Calculated properties

ordered NbTe1.75Se0.25 (Cm, #8) by rev-vdW-DF2 -> formation energy -0.49 eV per atom
AsPt5Sc (P4/mmm, #123) by rMS-RPBEl -> formation energy -0.78 eV per atom